DFT results

Pd2Ag2Al (I4/mmm), (110) surface, 6.1 Å film
functional: GGA-PBEsol
WF: 4.53 eV

Y₄O (#221), fluorine at the oxygen position, substitution level 1/8
functional: GGA-PBEsol
substitution energy: 0.70 eV

Pd₁₃Ni₂ (#2), neutral palladium-site vacancy (site 4 of 7), 30 atoms per supercell
functional: optPBE-vdW
near-Fermi-level density of states (DOS, window half-width ≈ 0.4 eV): 1.608 states/eV per atom
electron spin polarization in an energy window around E_F: -28.91 %
total magnetic moment per cell: 11.08 Bohr magnetons
maximum local spin moment: 0.960 Bohr magnetons

enargite-type copper selenophosphate, tin at the copper position (site 1 of 2), substitution level 1/12
functional: rVV10
calculated ε(lowest unoccupied) − ε(highest occupied): 0.000 eV

Sc₆N₅ (#12)
functional: GGA-PBEsol
remark: without LO-TO splitting
ω_max(Γ): 595 cm-1

InLaGa (P-62m)
functional: GGA-PBEsol
calculated energy gap: 0.00 eV

Na₂MnTiS₄ (#10), iron at the manganese position, substitution level 1/4
functional: GGA-PBEsol
near-Fermi-level density of states (DOS, window half-width ≈ 0.4 eV): 0.473 states/eV per atom
maximum local spin moment: 3.752 Bohr magnetons

Cd₅ZnSe₅Te (#25), neutral cadmium-site vacancy (site 3 of 5), 24-site supercell, all Δμ = 0 relative to the elemental phases
functional: optB88-vdW
remark: doubtful: it includes the strain energy of another functional's geometry
formation energy E_f: 2.37 eV

monazite-type lanthanum orthoarsenate (#14), phosphorus at the arsenic position, substitution level 1/4
functional: BEEF-vdW
remark: doubtful: it includes the strain energy of another functional's geometry
substitution energy: -4.03 eV

Sc₄RuIr₃ (#139), neutral ruthenium-site vacancy, 32-site supercell, all Δμ = 0 relative to the elemental phases
functional: r2SCAN+D3(BJ)-ATM+SOC
remark: doubtful: it includes the strain energy of another functional's geometry
formation energy E_f: 1.48 eV

Au3Sn2Ge2 (C2/m)
functional: r²SCAN
cell volume per atom: 21.9 A^3/atom

Ti₂Si (#140), zinc at the silicon position, substitution level 1/8
functional: LDA
near-Fermi-level density of states (DOS, window half-width ≈ 0.4 eV): 0.853 states/eV per atom

Zr₂Ti₂CrN₅ (#139), neutral zirconium-site vacancy, 50 atoms per supercell
functional: HLE17
remark: doubtful
near-Fermi-level density of states (DOS, window half-width ≈ 0.4 eV): 0.354 states/eV per atom
electron spin polarization in an energy window around E_F: 14.28 %
total magnetic moment per cell: 16.92 Bohr magnetons
maximum local spin moment: 3.468 Bohr magnetons

vanadium(IV) oxyfluoride (#44), atomically thin sheet, layer count 1
functional: LDA+U
net magnetization: 0.25 μB/atom

NiBi3 (Pnma), (010) surface, 10.2 Å film
functional: r²SCAN
surface energy γ: 0.45 J/m2

Zr₃Ta₃Al₂C₄ (#156), zinc at the aluminum position (next to 6 Al, 3 Ta and 3 Zr), substitution level 1/6
functional: GGA-PBEsol
substitution energy: 0.74 eV

MnPt4PdAs (P4/mmm), neutral Pd interstitial, 28-atom cell
functional: r2SCAN+rVV10
near-Fermi-level density of states (DOS, window half-width ≈ 0.4 eV): 0.367 states/eV per atom
electron spin polarization in an energy window around E_F: 25.52 %
total magnetic moment per cell: 17.99 Bohr magnetons
maximum local spin moment: 4.280 Bohr magnetons

Mo₄S₅Se₂Te, neutral molybdenum-site vacancy (next to 5 S and 1 Te) in a sheet, 36 atoms per supercell
functional: r²SCAN
maximum local spin moment: 0.331 Bohr magnetons

SrTa3O6 (R3m), neutral Ta vacancy, 50-atom cell
functional: HISS
near-Fermi-level density of states (DOS, window half-width ≈ 0.4 eV): 0.232 states/eV per atom

Y3BiO6 (R-3), In substituting for Y, 1 in 12
functional: LDA
calculated largest energy gap near the Fermi level: 2.521 eV
calculated ε(lowest unoccupied) − ε(highest occupied): 2.521 eV

ScBiSe (#129)
functional: GGA-PBEsol
near-Fermi-level density of states (DOS, window half-width ≈ 0.2 eV): 0.452 states/eV per atom
G_H: 34.63 GPa
Young's modulus (Voigt–Reuss–Hill average): 85.94 GPa
C11: 117.5 GPa
C12: 44.42 GPa
C13: 21.43 GPa

Au₃Zn₇Cu (#8)
functional: HSE
near-Fermi-level density of states (DOS, window half-width ≈ 0.4 eV): 0.185 states/eV per atom
enthalpy of mixing ΔH_mix from the C2/m end members Au₃Cu₈ and Au₃Zn₈: -33.81 meV per atom

(100) NbNiSi surface (#129), 5.3 Å slab
functional: HSE
near-Fermi-level density of states (DOS, window half-width ≈ 0.2 eV): 0.491 states/eV per atom

Mg₂Au₉Ag (#123), lead at the magnesium position, substitution level 1/4
functional: r²SCAN
near-Fermi-level density of states (DOS, window half-width ≈ 0.4 eV): 0.294 states/eV per atom